Calculated properties

According to HSE06 with independent particles, AuInSe2 [#166] (wavelength: 248) has a HSE06 absorption coefficient at 248 nm of 83.61 per μm and an electronic contribution to the relative permittivity from HSE06 bands at the independent-particle level of 7.17.

According to HSE06 with independent particles, CuAu-ordered GaAlAs2 [P-4m2] (wavelength: 248) has a HSE06 absorption coefficient at 248 nm of 155.81 per μm and an electronic contribution to the relative permittivity from HSE06 bands at the independent-particle level of 8.81.